Simulation summary

PBEsol on HSE06 geometries gives a Ti–N defect pair (Ti_In–N_O) in bixbyite indium oxide (Ia-3) (charge +1, spin 1/2, on the In site with 6 O at a mean 2.19 Å, about C1 symmetry, nucleus: In with 5 O at 2.09 to 2.20 Å and 1 N at 2.50 Å, 2.5 Å from the atom with the most spin) (remark: this charge is never the stable one) a CQ(¹¹⁵In) of -98.2 MHz and a ∫(ρ↑ − ρ↓) dV over the atom's Voronoi cell of 0.010 electrons.